First-principles data

cubic Pd3In (Pm-3m) by GGA-PBEsol (remark: without LO-TO splitting) → highest zone-center phonon 205 cm⁻¹
monoclinic Ba6S5Te (C2/m), +6.75% shear, axes [001] and [010] by GGA-PBEsol (remark: without LO-TO splitting) → highest zone-center phonon 220 cm⁻¹
hexagonal YNiBi (P63/mmc) by mBEEF → formation energy -0.7 eV per atom
B2 NiMn (Pm-3m), +4.5% [001] uniaxial strain by HSE → magnetic moment 2.5 μB per atom